DFT results

sodium americium fluoride (Na₃AmF₈) [I4/mmm, #139] by r2SCAN meta-GGA → electron effective mass mn* (density of states) 6.3 m0, conduction band effective density of states Nc at room temperature 4e+20 cm^-3, E(next same-spin CB) − E(lowest CB) 0.00 eV, spin splitting between the conduction band edges 1.43 eV, hole effective mass 5.0 m0, hole DOS mass mdh 6.7 m0
potassium silver neptunium oxide (K₃AgNp₂O₉) [P-3m1, #164] by r2SCAN meta-GGA → electron effective mass mn* (density of states) 30 m0, conduction band effective density of states Nc at room temperature 4.2e+21 cm^-3, energy separation between the two lowest conduction bands 0.00 eV, hole effective mass 4.8 m0, hole DOS mass mdh 9.6 m0, effective density of states for holes at room temperature 7.5e+20 cm^-3
copper magnesium oxide (Cu₁₁Mg₄O₁₅) [Pm, #6] by r2SCAN meta-GGA → electron effective mass mn* (density of states) 6.4 m0, conduction band effective density of states Nc at room temperature 4e+20 cm^-3, E(next same-spin CB) − E(lowest CB) 0.01 eV, hole effective mass 3.1 m0, hole DOS mass mdh 4.9 m0, effective density of states for holes at room temperature 2.8e+20 cm^-3
strontium gold arsenide (Sr₂AuAs) [R-3m, #166] by r2SCAN+rVV10 → electron effective mass mn* (density of states) 0.57 m0, conduction band effective density of states Nc at room temperature 1.1e+19 cm^-3, energy separation between the two lowest conduction bands 1.29 eV, hole effective mass 0.90 m0, hole DOS mass mdh 1.0 m0, effective density of states for holes at room temperature 2.6e+19 cm^-3
K₂Ag₂GeS₄ [Fddd, #70] by r2SCAN meta-GGA → electron effective mass mn* (density of states) 0.31 m0, conduction band effective density of states Nc at room temperature 4.3e+18 cm^-3, energy separation between the two lowest conduction bands 0.78 eV, hole effective mass 1.1 m0, hole DOS mass mdh 1.9 m0, effective density of states for holes at room temperature 6.7e+19 cm^-3
NaCa₂AsO [P4/mmm, #123] by r2SCAN meta-GGA → electron effective mass mn* (density of states) 0.32 m0, conduction band effective density of states Nc at room temperature 4.6e+18 cm^-3, energy separation between the two lowest conduction bands 1.12 eV, hole effective mass 0.28 m0, hole DOS mass mdh 0.44 m0, effective density of states for holes at room temperature 7.2e+18 cm^-3
GdTiO₃Cl [C2/m, #12] by r2SCAN meta-GGA → electron effective mass mn* (density of states) 9.6 m0, conduction band effective density of states Nc at room temperature 7.5e+20 cm^-3, E(next same-spin CB) − E(lowest CB) 0.17 eV, hole effective mass 4.7 m0, hole DOS mass mdh 8.0 m0, effective density of states for holes at room temperature 5.7e+20 cm^-3
C₁₂H₁₂Cl₃FN₄O₃S [P1, #1] by r2SCAN+rVV10 → electron effective mass mn* (density of states) 6.2 m0, conduction band effective density of states Nc at room temperature 3.9e+20 cm^-3, energy separation between the two lowest conduction bands 0.03 eV, hole effective mass 14 m0, hole DOS mass mdh 8.0 m0, effective density of states for holes at room temperature 5.7e+20 cm^-3
barium strontium niobium oxide (Ba₂Sr₃Nb₁₀O₃₀) [P1, #1] by r2SCAN meta-GGA → electron effective mass mn* (density of states) 2.3 m0, conduction band effective density of states Nc at room temperature 9e+19 cm^-3, energy separation between the two lowest conduction bands 0.07 eV, hole effective mass 3.0 m0, hole DOS mass mdh 4.5 m0, effective density of states for holes at room temperature 2.4e+20 cm^-3
ytterbium cobalt oxide (YbCoO₃) [Pnma, #62] by r2SCAN+U → electron effective mass mn* (density of states) 20 m0, conduction band effective density of states Nc at room temperature 2.3e+21 cm^-3, E(next same-spin CB) − E(lowest CB) 0.00 eV, spin splitting between the conduction band edges 1.15 eV, hole effective mass 4.2 m0, hole DOS mass mdh 4.4 m0
C₉H₁₂N₂O [P2₁, #4] by r2SCAN+rVV10 → electron effective mass mn* (density of states) 6.8 m0, conduction band effective density of states Nc at room temperature 4.5e+20 cm^-3, energy separation between the two lowest conduction bands 0.00 eV, hole effective mass 7.6 m0, hole DOS mass mdh 16 m0, effective density of states for holes at room temperature 1.6e+21 cm^-3
TlCdSF [R-3m] by r2SCAN+rVV10 → electron effective mass mn* (density of states) 0.35 m0, conduction band effective density of states Nc at room temperature 5.2e+18 cm^-3, energy separation between the two lowest conduction bands 0.13 eV, hole effective mass 1.3 m0, hole DOS mass mdh 4.5 m0, effective density of states for holes at room temperature 2.4e+20 cm^-3
europium magnesium tantalum oxide (Eu₃MgTa₂O₉) [P-3m1, #164] by r2SCAN meta-GGA → electron effective mass mn* (density of states) 0.34 m0, conduction band effective density of states Nc at room temperature 5e+18 cm^-3, E(next same-spin CB) − E(lowest CB) 0.11 eV, spin splitting between the conduction band edges 0.18 eV, hole effective mass 38 m0, hole DOS mass mdh 23 m0
TmHO [F-43m, #216] by r2SCAN meta-GGA → electron effective mass mn* (density of states) 2.3 m0, conduction band effective density of states Nc at room temperature 8.7e+19 cm^-3, energy separation between the two lowest conduction bands 3.02 eV, hole effective mass 1.5 m0, hole DOS mass mdh 6.9 m0, effective density of states for holes at room temperature 4.6e+20 cm^-3
PbHg2CdF8 [I-4m2] by r2SCAN meta-GGA → electron effective mass mn* (density of states) 1.9 m0, conduction band effective density of states Nc at room temperature 6.8e+19 cm^-3, energy separation between the two lowest conduction bands 1.91 eV, hole effective mass 3.6 m0, hole DOS mass mdh 6.4 m0, effective density of states for holes at room temperature 4e+20 cm^-3
strontium iron oxide (Sr₄Fe₄O₁₁) [Pnnm, #58] by r2SCAN+U → electron effective mass mn* (density of states) 1.1 m0, conduction band effective density of states Nc at room temperature 3e+19 cm^-3, E(next same-spin CB) − E(lowest CB) 0.35 eV, hole effective mass 1.3 m0, hole DOS mass mdh 3.8 m0, effective density of states for holes at room temperature 1.9e+20 cm^-3
bismuth tantalum oxide (BiTa₃O₉) [P2₁/m, #11] by r2SCAN meta-GGA → electron effective mass mn* (density of states) 1.4 m0, conduction band effective density of states Nc at room temperature 4.1e+19 cm^-3, energy separation between the two lowest conduction bands 0.08 eV, hole effective mass 2.2 m0, hole DOS mass mdh 3.7 m0, effective density of states for holes at room temperature 1.8e+20 cm^-3
AgTa(AsO₄)₂ [P-3m1, #164] by r2SCAN meta-GGA → electron effective mass mn* (density of states) 1.0 m0, conduction band effective density of states Nc at room temperature 2.6e+19 cm^-3, energy separation between the two lowest conduction bands 0.30 eV, hole effective mass 3.8 m0, hole DOS mass mdh 8.7 m0, effective density of states for holes at room temperature 6.5e+20 cm^-3
PdS₂O₅ [Cmcm, #63] by r2SCAN+rVV10 → electron effective mass mn* (density of states) 4.2 m0, conduction band effective density of states Nc at room temperature 2.1e+20 cm^-3, energy separation between the two lowest conduction bands 0.96 eV, hole effective mass 1.3 m0, hole DOS mass mdh 6.2 m0, effective density of states for holes at room temperature 3.9e+20 cm^-3
NaPbSI [R3m] by r2SCAN+rVV10 → electron effective mass mn* (density of states) 1.7 m0, conduction band effective density of states Nc at room temperature 5.8e+19 cm^-3, energy separation between the two lowest conduction bands 1.41 eV, hole effective mass 1.2 m0, hole DOS mass mdh 3.4 m0, effective density of states for holes at room temperature 1.6e+20 cm^-3
palladium protactinium iodide (PdPaI₆) [C2/m, #12] by r2SCAN+rVV10 → electron effective mass mn* (density of states) 6.1 m0, conduction band effective density of states Nc at room temperature 3.7e+20 cm^-3, E(next same-spin CB) − E(lowest CB) 0.22 eV, hole effective mass 1.1 m0, hole DOS mass mdh 2.9 m0, effective density of states for holes at room temperature 1.3e+20 cm^-3
barium zirconium oxide (Ba₄Zr₃O₁₀) [I4/mmm, #139] by r2SCAN meta-GGA → electron effective mass mn* (density of states) 0.99 m0, conduction band effective density of states Nc at room temperature 2.5e+19 cm^-3, energy separation between the two lowest conduction bands 0.05 eV, hole effective mass 4.0 m0, hole DOS mass mdh 7.4 m0, effective density of states for holes at room temperature 5e+20 cm^-3
cesium lanthanum bismuth selenide (Cs₃La₂BiSe₆) [C2/m, #12] by r2SCAN+rVV10 → electron effective mass mn* (density of states) 1.5 m0, conduction band effective density of states Nc at room temperature 4.8e+19 cm^-3, energy separation between the two lowest conduction bands 0.23 eV, hole effective mass 2.0 m0, hole DOS mass mdh 5.9 m0, effective density of states for holes at room temperature 3.6e+20 cm^-3
C₁₃H₁₂N₄O₂ [P2₁/m, #11] by r2SCAN+rVV10 → electron effective mass mn* (density of states) 1.8 m0, conduction band effective density of states Nc at room temperature 6.2e+19 cm^-3, energy separation between the two lowest conduction bands 0.58 eV, hole effective mass 4.4 m0, hole DOS mass mdh 3.8 m0, effective density of states for holes at room temperature 1.9e+20 cm^-3